Cd$_2$HgSTe$_2$ (I$\bar{4}$m2), substitutional I impurity at the S site (I$_{S}$), 1 in 5 / DFT-r2SCAN / lattice parameter a: 4.573 Å / c: 18.98 Å / ⟨d$_{NN}$⟩ (dopant site, 4-fold coordination): 3.130 Å / atomic volume change ΔΩ/Ω$_0$: 4.162 %
LaRu$_2$Zn$_2$C (lanthanum ruthenium zinc carbide) (P4/mmm), substitutional N impurity at the C site (N$_{C}$), 1 in 4 / DFT-PBEsol / energy of substitution: -0.79 eV